Computed values

When threefold-coordinated oxygen vacancy in HfO2 at Δμ(O) = −2 eV is calculated with r2SCAN (Freysoldt), the adiabatic detrapping energy of the first captured electron is 1.84 eV, the relaxation energy for the first trapped electron is 1.11 eV, the vertical excitation energy of the first trapped electron to the conduction band edge is 2.95 eV, the effective Hubbard U of the defect is 0.561 eV and the E_bind is 0.000 eV.